Simulation summary

YNiF5 [C2/c] by r2SCAN+rVV10 (remark: not the ground state) => net magnetic moment μ 0.29 μB per atom